| compound | symmetry | functional | result | measured |
|---|---|---|---|---|
| Li2Be3S4 | P-4m2 | HSE06 hybrid DFT | calculated least direct gap 3.88 eV | - |
| Na7O2Br3 | I4/mmm | HSE06 hybrid DFT | calculated least direct gap 3.42 eV | - |
| PbPdO2 | Imma | HSE06 hybrid DFT | calculated least direct gap 1.38 eV | - |
| LaGaBr4Cl2 | P2 | HSE06 hybrid DFT | calculated least direct gap 4.83 eV; density 3.37 g/cm³; energy above competing phases 86 meV/atom | - |
| CuAlS2 | P-4m2 | HSE06+D3 | calculated least direct gap 2.94 eV; density 3.59 g/cm³ | CuAlS2 (chalcopyrite, I-42d): band gap = 3.5 eV, density = 3.47 g/cm³ |
| CaPoO3 | Pnma | HSE06 hybrid DFT | calculated least direct gap 1.77 eV | - |
| Na4CO4 | P-1 | HSE06 hybrid DFT | calculated least direct gap 4.97 eV | - |
| LiBa2I5 | I4/mcm | HSE06 hybrid DFT | calculated least direct gap 4.04 eV | - |
| chalcopyrite AgInTe2 | - | r2SCANh | calculated least direct gap 1.07 eV; density 5.85 g/cm³ | smallest direct gap = 1.12 eV (300 K, absorption), density = 6.12 g/cm³ (chalcopyrite, X-ray) |
| K2Si4O9 | C2 | r2SCAN meta-GGA | calculated least direct gap 5.33 eV | - |
| Ag2MgF4 | I4/mmm | HSE06 hybrid DFT | calculated least direct gap 3.76 eV | - |
| SnGeO3 | P212121 | HSE06+D3 | calculated least direct gap 3.81 eV; density 4.75 g/cm³; energy above competing phases 152 meV/atom | - |
| KMgSb | P4/nmm | HSE06 hybrid DFT | calculated least direct gap 1.90 eV | - |
| SrBr2 | Pnma | HSE06 hybrid DFT | calculated least direct gap 5.69 eV | - |
| Mg2BiI | I-42d | HSE06 hybrid DFT | calculated least direct gap 1.66 eV | - |
| CsSbF6 | R-3 | HSE06 hybrid DFT | calculated least direct gap 7.92 eV | - |
| rhombohedral Al4C3 | R-3m | r2SCAN+rVV10 | calculated least direct gap 2.38 eV | - |
| Y3CNF2 | R3m | HSE06 hybrid DFT | calculated least direct gap 1.40 eV; density 5.32 g/cm³ | - |
| Au3ScO6 | P-3m1 | r2SCAN+rVV10 | calculated least direct gap 2.15 eV | - |
| In(SeO4)(OH) | P-1 | HSE06 hybrid DFT | calculated least direct gap 4.70 eV | - |
| Li2BaCaH6 | I-42m | HSE06 hybrid DFT | calculated least direct gap 2.99 eV | - |
| KZnP | P213 | HSE06 hybrid DFT | calculated least direct gap 2.28 eV | - |
| cubic PbZrO3 | Pm-3m | HSE06 hybrid DFT | calculated least direct gap 3.48 eV | - |
| TlSbO3 | P-31c | HSE06 hybrid DFT | calculated least direct gap 3.27 eV | - |